With r2SCAN on r2SCAN+rVV10 geometries, we obtain for a surface O atom (bonded to H and Si, and to Hf of the adsorbate; 3.3 Å below the adsorbate-free surface's top heavy atom) beside intact adsorbed HfBr4 on α-cristobalite SiO2(101) with 2.4 OSiMe3 and 2.4 OH per nm² (coverage 0.61 per nm²) (remark: one of several forms of this termination) a ground-state Bader charge of O of -1.48 e and an atoms-in-molecules (AIM) charge on O with the core vacancy present and its charge counted of -0.93 e.